rev-vdW-DF2 predicts that Rh(acac)2 on Rh(111) (acac: acetylacetonate) has a shortest bond from adsorbate Rh to surface Rh of 2.64 Å, a d(C_ads–Rh_surf), shortest of 2.16 Å, a d(O_ads–Rh_surf), shortest of 2.14 Å, a d_max(C-C) within the adsorbate of 1.52 Å, a longest rhodium-oxygen bond length in the adsorbate of 2.07 Å and a longest carbon-oxygen bond length in the adsorbate of 1.39 Å.